First-principles data

Calculations on a single Ni atom adsorbed on Ir(110) with PBEsol yield a shortest distance to an Ir atom at the most stable adsorption site of 2.39 angstrom, a height h at the preferred adsorption site, above the top atom of the clean surface of 1.13 angstrom, a Bader charge at the lowest-energy site of 0.19 e and an adatom spin moment magnitude (Hirshfeld) at the preferred adsorption site of 0.00 μ_B.